First-principles data

HSE06+D3(BJ) predicts that TiNbSSe3 (P3m1) has a lowest Γ-point phonon frequency excluding acoustic modes (imaginary reported as negative) of 31.13 cm-1.

DFT-PBEsol predicts that TiHfNS (P-3m1) has a lowest Γ-point phonon frequency excluding acoustic modes (imaginary reported as negative) of 110.9 cm-1, a 300 K lattice-scattering resistivity in the basal plane of 18.89 μΩ·cm, a phonon contribution to the c-axis resistivity at 300 K of 39.23 μΩ·cm, an electron-phonon interaction constant lambda of 0.466 and an electron mean free path (EMFP) at 300 K of 5.579 nm.

SevenNet-0+D3(BJ) (machine-learned potential) gives ilmenite-type sodium metaniobate a lowest Γ-point phonon frequency excluding acoustic modes (imaginary reported as negative) of 146.6 cm-1.

DFT-PBEsol predicts that Al3CuFe2 (P4/mmm) (uniaxially strained by -0.75% along [110]) has a lowest Γ-point phonon frequency excluding acoustic modes (imaginary reported as negative) of 149.1 cm-1.

DFT-PBEsol predicts that lithium hexafluorotantalate (Fm-3m) has a lowest Γ-point phonon frequency excluding acoustic modes (imaginary reported as negative) of 13.19 cm-1, a mean clamped-ion dielectric constant of 2.047, a n_avg (long-wavelength limit, mean over directions) of 1.431 and a refractive index difference ne − no of 0.000.

SevenNet-0 (machine-learned potential) predicts that Cd4SeTe3 (P4/mmm) has a lowest Γ-point phonon frequency excluding acoustic modes (imaginary reported as negative) of -40.01 cm-1.

PET-OMat-S (machine-learned potential) predicts that PbSn3Co2 (Fmm2) (6 GPa) has a lowest Γ-point phonon frequency excluding acoustic modes (imaginary reported as negative) of 99.36 cm-1.

PET-OMAD-S (machine-learned potential) predicts that ZrLi2KCsTe4 (P2) has a lowest Γ-point phonon frequency excluding acoustic modes (imaginary reported as negative) of 30.38 cm-1.

DFT-HSE06 predicts that BaCaCu2Zn2 (P-3m1) has a lowest Γ-point phonon frequency excluding acoustic modes (imaginary reported as negative) of 56.84 cm-1.

DFT-r2SCAN predicts that MgBe3SeTe3 (R3m) has a lowest Γ-point phonon frequency excluding acoustic modes (imaginary reported as negative) of 38.97 cm-1.

SevenNet-l3i5 (machine-learned potential) predicts that CrNb5 (Cmmm) (-2.4% equibiaxial strain in (010)) has a lowest Γ-point phonon frequency excluding acoustic modes (imaginary reported as negative) of 92.46 cm-1.

DFT-PBEsol predicts that magnesium boronitride (P6_3/mmc) (12 GPa) has a lowest Γ-point phonon frequency excluding acoustic modes (imaginary reported as negative) of 18.26 cm-1.

DFT-r2SCAN predicts that Al3NAs2 (I-4m2) (+4.5% equibiaxial strain in (001)) has a lowest Γ-point phonon frequency excluding acoustic modes (imaginary reported as negative) of 101.4 cm-1, a lattice thermal conductivity (κxx + κyy + κzz)/3 at 300 K of 11.85 W/m-K, an in-plane (⊥ c) lattice thermal conductivity at 300 K of 13.60 W/m-K and a mean κ_lat of the monoisotopic crystal at T = 300 K of 11.85 W/m-K.

DFT-PBEsol predicts that Sb4Al3PAs6 (R3m) (remark: doubtful: it relaxed to a cell whose proportions differ from the given one's by over 8%) has a lowest Γ-point phonon frequency excluding acoustic modes (imaginary reported as negative) of -26.65 cm-1.

DFT-r2SCAN predicts that Ca4LiP3N6 (Im-3m) has a lowest Γ-point phonon frequency excluding acoustic modes (imaginary reported as negative) of -639.3 cm-1.

DFT-r2SCAN gives BiLa6Se12 (R-3) a lowest Γ-point phonon frequency excluding acoustic modes (imaginary reported as negative) of 44.54 cm-1.